Computed values

According to r2SCAN, HfGeO4 (I4_1/a) has an incompressibility of 238 GPa. In experiments on it, the bulk modulus is 242 GPa.

According to r2SCAN, Pd3B2 (R-3c) has an incompressibility of 172 GPa.

At the r2SCAN level, Mn3CuTe4 (P-43m) shows an incompressibility of 46 GPa.

At the r2SCAN level, Ru6ThY2 (R-3m) shows an incompressibility of 174 GPa.